{"formula": "α-quartz SiO2", "case": "Sc_{Si} defect, charge 0, spin 1/2, about C1 symmetry, nucleus: O with 1 Si at 1.59 Å and 1 Sc at 1.91 Å, 2.94 Å from the atom with the most spin", "xc": "DD-PBE0 on HSE06 geometries", "remark": "HSE06, which gave the structure, may spread the hole too far; the sign means little, as η is near 1", "eQV_zz/h at the ¹⁷O nucleus [MHz]": 1.87}
{"formula": "monoclinic HfO2", "case": "Ti_{Hf} defect, charge +1, spin 1/2, about C1 symmetry, nucleus: O with 1 Ti at 1.88 Å and 2 Hf at 2.16 to 2.21 Å, 2.6 Å from the atom with the most spin", "xc": "r²SCAN on HSE06 geometries", "eQV_zz/h at the ¹⁷O nucleus [MHz]": -1.92, "Voronoi atomic spin population ρ [electrons]": 0.103}